Calculations on Ti$_2$TaS$_2$Se$_4$ in Cm (-1.5% biaxial strain in the (001) plane, other dimensions held) with r2SCAN+rVV10+SOC yield a near-Fermi-level density of states (DOS, window half-width ≈ 0.2 eV) of 0.396 states/eV per atom.
Calculations on Zn$_2$Rh$_3$Ba in P6/mmm (-2.4% biaxial strain in the (0001) plane) with HSE06 (remark: doubtful: the average over energy may be far from the value at the Fermi level itself, and can even change the other way) yield a near-Fermi-level density of states (DOS, window half-width ≈ 0.2 eV) of 0.403 states/eV per atom.
Calculations on orthorhombic nickel monogermanide (-1% biaxial strain in the (001) plane) with PBEsol yield a near-Fermi-level density of states (DOS, window half-width ≈ 0.2 eV) of 0.286 states/eV per atom and a mean in-plane stress σ$_∥$ (positive = tensile) of -2.677 GPa.
Calculations on LaAu2Li2 in I4/mmm with AM05 yield a near-Fermi-level density of states (DOS, window half-width ≈ 0.2 eV) of 0.461 states/eV per atom.
With r2SCAN, we obtain for rock-salt NbC in Fm-3m a near-Fermi-level density of states (DOS, window half-width ≈ 0.2 eV) of 0.352 states/eV per atom and an average v$_F$ of 8.438 10⁵ m/s.
Calculations on Au$_2$Ta in P6/mmm with OFR2 yield a near-Fermi-level density of states (DOS, window half-width ≈ 0.2 eV) of 0.308 states/eV per atom and an average v$_F$ of 6.527 10⁵ m/s.
With r2SCAN, we obtain for Zn$_5$RuSc in P4/mmm (-2.4% biaxial strain in the (001) plane) a near-Fermi-level density of states (DOS, window half-width ≈ 0.2 eV) of 0.581 states/eV per atom, an energy relative to the unstrained structure of 5.210 meV/atom and a mean in-plane stress σ$_∥$ (positive = tensile) of -1.805 GPa.
With MS-PBEl, we obtain for PrKO$_2$ in R-3m a near-Fermi-level density of states (DOS, window half-width ≈ 0.2 eV) of 0.973 states/eV per atom, an average v$_F$ of 0.753 10⁵ m/s, a spin polarization P close to the Fermi level of 100 % and a max. atomic spin moment m$_s$ of 1.908 μB.